Compound	Space group	System	Functional	Result	experiment
AlPO₄ (aluminum phosphate)	P6₂22	-	DFT-r2SCAN	E_f -2.85 eV per atom	AlPO4 (phase not stated): formation enthalpy -1733.8 kJ/mol (single crystal, 298 K)
Ba₃Sc₂O₇	I4/mmm	(001) surface, outermost layer O, subsurface Ba	DFT-r2SCAN	scalar surface stress ½ Tr f (positive if tensile) 1.1 N/m	-